Simulation summary

Formula  System  Method  Remark  Base-10 logarithm of the equilibrium fractional coverage of the intact adsorbate at 250 °C, without reactions
amorphous Si3N4 film surface with NH2 and NH site densities of 4.3 and 4.3 nm⁻², respectively  methoxo(methyl)bis(methylcyclopentadienyl)hafnium adsorbed on a full inhibitor layer of acetic acid (bound by AcOH + NH2* → C2H3O2* + NH3; 4.3 per nm²), less one molecule per cell,, 1.16 nm² surface unit cell, gas-phase pressure of 10 Pa  transition-state theory on rev-vdW-DF2//r2SCAN+rVV10  not checked against measurements; one patch of a glass that a learned potential made; the slab has a lower form; with estimated vibrations  -6.6
clean (0001) surface of ruthenium  dichlorobis(cyclopentadienyl)hafnium adsorbed on a full inhibitor layer of acetic acid (bound by AcOH → C2H3O2* + ½ H2; 7.6 per nm²), less one molecule per cell,, 1.57 nm² surface unit cell, gas-phase pressure of 10 Pa  transition-state theory on rev-vdW-DF2//r2SCAN+rVV10  not checked against measurements; with estimated vibrations  -10.8
amorphous SiO2 with 4.1 OH per nm²  tricarbonyl(2,3-dimethylbutadiene)ruthenium adsorbed on a full inhibitor layer of trimethoxy(propyl)silane (bound by Si(nPr)(OMe)3 + H* → SiC5H13O2* + CH4O; 2.8 per nm²), 1.45 nm² cell, gas at 10 Pa  transition-state theory on r2SCAN+rVV10  not checked against measurements; one patch of a glass that a learned potential made; the slab has a lower form; with estimated vibrations  -9.6
amorphous Al2O3 with 7.2×10¹⁴ OH/cm²  3-hexyne adsorbed, 1.11 nm² surface unit cell, gas-phase pressure of 10 Pa  transition-state theory on rev-vdW-DF2//r2SCAN+rVV10  not checked against measurements; includes a surface proton's move; one patch of a glass that a learned potential made; the slab has a lower form  -6.9